First-principles data

Hf5ZrRu6 (Cmmm) by r²SCAN → states at the Fermi level per eV per atom of its element (Hf 5d) 0.15, states at the Fermi level per eV per atom of its element (Zr 4d) 0.18, states at the Fermi level per eV per atom of its element (Ru 4d) 0.11
La3Ni4P4 (Immm) by r²SCAN → states at the Fermi level per eV per atom of its element (La 5d) 0.50, states at the Fermi level per eV per atom of its element (La 4f) 0.055, states at the Fermi level per eV per atom of its element (Ni 3d) 0.50, states at the Fermi level per eV per atom of its element (P 3p) 0.20
Ge1 Hf1 Sc3 Si7 (Pmm2) by r²SCAN → states at the Fermi level per eV per atom of its element (Sc 3d) 0.45, states at the Fermi level per eV per atom of its element (Hf 5d) 0.38, states at the Fermi level per eV per atom of its element (Ge 4s) 0.013, states at the Fermi level per eV per atom of its element (Ge 4p) 0.18, states at the Fermi level per eV per atom of its element (Si 3p) 0.19
LaHfIr (P4/nmm) by r²SCAN → states at the Fermi level per eV per atom of its element (La 5d) 1.42, states at the Fermi level per eV per atom of its element (La 4f) 0.12, states at the Fermi level per eV per atom of its element (Hf 5d) 0.93, states at the Fermi level per eV per atom of its element (Ir 5d) 0.35